Calculated properties

Q: What does DFT-r2SCAN give for an O atom (bonded to 3 In and 1 Zn; 3.44 Å from the defect) at interstitial H (charge +1; as a hydroxyl; nearest metals Zn at 2.4 Å, Zn at 2.6 Å, Zn at 2.9 Å, In at 2.9 Å and In at 3.4 Å) in a-InGaZnO (In:Ga:Zn = 1:1:2) (remark: such values missed their lab check; a learned potential made the glass)?
A: The ¹⁷O C_Q is 1.56 MHz and the asymmetry parameter η of the electric field gradient tensor is 0.32.

Q: What does HSE06 on r2SCAN geometries give for an O atom (neighbours Ga at 1.82 Å (which has 4 O), Ga at 1.92 Å (4 O), Zn at 2.08 Å (4 O), Zn at 2.30 Å (3 O); 2.85 Å from the defect) at interstitial H (charge -1; as H on metal; nearest metals Zn at 1.6 Å, Zn at 2.7 Å, Zn at 2.8 Å, Zn at 3.0 Å and Zn at 3.2 Å) in amorphous gallium zinc oxide with an atomic Ga:Zn ratio of 1:5 (remark: such values missed their lab check; a learned potential made the glass; usually not the lowest form at this charge; includes a lasting rearrangement of the glass)?
A: The ¹⁷O C_Q is 1.66 MHz and the asymmetry parameter η of the electric field gradient tensor is 0.40.

Task: estimate the HSE06 on r2SCAN geometries result for an O atom (bonded to 2 In and 1 Ga; 3.11 Å from the defect) at an O vacancy (charge 0; the missing O was bonded to 3 In and 1 Zn; nearest metals Zn at 1.6 Å, In at 2.0 Å, In at 2.3 Å, In at 2.5 Å and Zn at 3.0 Å) in amorphous-phase InGaZnO4 (remark: such values missed their lab check; a learned potential made the glass).
Answer: ¹⁷O C_Q 4.82 MHz

Task: estimate the DFT-r2SCAN result for an O atom (bonded to 4 In; 3.06 Å from the defect) (the lower in coupling of 2 such) at an O vacancy holding two H (charge 0; as two H on metals; the missing O was bonded to 4 In; nearest metals In at 2.1 Å, In at 2.4 Å, In at 2.7 Å, In at 2.8 Å and In at 3.5 Å) in amorphous In2O3 (remark: such values missed their lab check; a learned potential made the glass; includes a lasting rearrangement of the glass; the sign means little, as η is near 1).
Answer: ¹⁷O C_Q 1.46 MHz and asymmetry parameter η of the electric field gradient tensor 0.96

Q: What does HSE06 on r2SCAN geometries give for an O atom (bonded to 2 Ga and 1 Zn at 1.83 to 2.03 Å) in amorphous Ga-Zn oxide (Ga:Zn = 1:1) (defect-free, quenched sample 2) (remark: such values missed their lab check; a learned potential made the glass; the sign means little, as η is near 1)?
A: The ¹⁷O C_Q is 4.81 MHz.

Task: estimate the HSE06 on r2SCAN geometries result for an O atom (bonded to 2 In and 1 Ga; 2.75 Å from the defect) at interstitial H (charge -1; as H on metal; nearest metals In at 1.7 Å, In at 3.1 Å, In at 3.2 Å, Ga at 3.4 Å and Ga at 3.5 Å) in amorphous In-Ga-Zn oxide (In:Ga:Zn = 2:2:1) (remark: such values missed their lab check; a learned potential made the glass; usually not the lowest form at this charge; includes a lasting rearrangement of the glass).
Answer: ¹⁷O C_Q 3.19 MHz

Q: What does DFT-r2SCAN give for an O atom (bonded to 2 In and 2 Zn; 3.31 Å from the defect) at an O vacancy (charge +2; the missing O was bonded to 2 In, 1 Ga and 1 Zn; nearest metals Zn at 2.0 Å, In at 2.3 Å, In at 2.4 Å, Ga at 2.5 Å and Ga at 2.7 Å) in a-InGaZnO (In:Ga:Zn = 4:2:3) (remark: such values missed their lab check; a learned potential made the glass)?
A: The ¹⁷O C_Q is 3.74 MHz and the asymmetry parameter η of the electric field gradient tensor is 0.43.

Task: estimate the LAK on r2SCAN geometries result for an O atom (bonded to 2 In, 1 Ga and 1 Zn at 2.05 to 2.17 Å) in amorphous In-Ga-Zn oxide (In:Ga:Zn = 3:1:2) (defect-free, quenched sample 5) (remark: such values missed their lab check; a learned potential made the glass).
Answer: ¹⁷O C_Q 2.47 MHz

Q: What does LAK on r2SCAN geometries give for an O atom (bonded to 3 In and 1 Ga; 2.64 Å from the defect) at an O vacancy holding one H (charge -1; as H on metal; the missing O was bonded to 1 In and 2 Ga; nearest metals Ga at 1.8 Å, In at 2.1 Å, Ga at 2.7 Å, In at 3.2 Å and Zn at 3.3 Å) in amorphous In-Ga-Zn oxide (In:Ga:Zn = 2:1:1) (remark: such values missed their lab check; a learned potential made the glass; it may ionize in a larger cell; metals trap two of the electrons, and in HSE06 such forms are almost never as stable as charge +1; includes a lasting rearrangement of the glass)?
A: The ¹⁷O C_Q is -2.08 MHz.

Q: What does LAK on r2SCAN geometries give for an O atom (bonded to 1 In and 2 Zn; 1.58 Å from the defect) at interstitial H (charge -1; as a hydroxyl; nearest metals Zn at 2.4 Å, Zn at 2.4 Å, Zn at 2.5 Å, In at 2.7 Å and In at 3.0 Å) in amorphous indium zinc oxide with an atomic In:Zn ratio of 1:1 (remark: such values missed their lab check; a learned potential made the glass; it may ionize in a larger cell; metals trap two of the electrons, and in HSE06 such forms are almost never as stable as charge +1)?
A: The ¹⁷O C_Q is 3.37 MHz.

Q: What does DFT-r2SCAN give for an O atom (bonded to 2 In and 1 Ga at 1.82 to 2.19 Å) in amorphous indium gallium oxide with an atomic In:Ga ratio of 3:1 (quenched sample no. 3, free of defects) (remark: such values missed their lab check; a learned potential made the glass)?
A: The ¹⁷O C_Q is 5.02 MHz and the asymmetry parameter η of the electric field gradient tensor is 0.23.

Q: What does LAK on r2SCAN geometries give for an O atom (bonded to 1 In and 3 Zn; 3.63 Å from the defect) at an O vacancy (charge +2; the missing O was bonded to 1 In and 4 Zn; nearest metals Zn at 2.0 Å, Zn at 2.0 Å, In at 2.3 Å, Zn at 2.8 Å and Zn at 2.9 Å) in amorphous indium zinc oxide with an atomic In:Zn ratio of 1:3 (remark: such values missed their lab check; a learned potential made the glass)?
A: The ¹⁷O C_Q is 2.77 MHz.